Calculated properties

Calculations on the (11-20) facet of Zr2Se in P6_3/mmc, No. 194 (6.9 Å thin film) with BEEF-vdW yield a work function of 3.79 eV.
Calculations on a neutral Al antisite on the Ga site (site 2 of 3) in Al3Ga3P5Sb in P3m1, No. 156 (36-atom simulation cell, with respect to the elemental phases) with PET-OMAD-S (machine-learned potential) yield a formation energy of -0.01 eV.
Calculations on the (100) facet of AlCuCa in Pnma, No. 62 (10.5 Å thin film) with DFT-r2SCAN yield a density of states within about 0.2 eV of the Fermi level of 0.405 states/eV per atom.
Calculations on Fr2As3 in Fmmm, No. 69 with DFT-HSE06 yield a formation energy of -0.45 eV/atom.